Computed values

[r2SCAN + T-matrix and Boltzmann transport] alpha-Al2O3 (R-3c), interstitial Li, charge +1, no free-carrier scattering, 1e20 defects/cm³, 300 K, relaxation-time approximation (remark: this method missed its lab check on dopants that give free carriers; the defect's scattering is probably a little low): frequency below which phonons contribute 50% of κL = 4.7 THz, phonon mean free path (MFP) at which cumulative κ reaches 50% of the total = 60 nm
[PBEsol (partly with r2SCAN force constants) + T-matrix and Boltzmann transport] 3C-carborundum, vacancy on the Si sublattice, q = +2, defect density 1×10²⁰ cm⁻³, RTA at 300 K, without phonon-carrier scattering (remark: the same calculation in r2SCAN missed its lab check on dopants that give free carriers; the defect's scattering is probably a little low; may not be converged in the phonon mesh; the change in the bonds probably reaches beyond the atoms calculated; rough, as its electronic state depends on the k-points; a lower structure may have been missed; this charge state may not be the stable one; sensitive to a small gap between the defect's levels): frequency below which phonons contribute 50% of κL = 2.0 THz, phonon mean free path (MFP) at which cumulative κ reaches 50% of the total = 1500 nm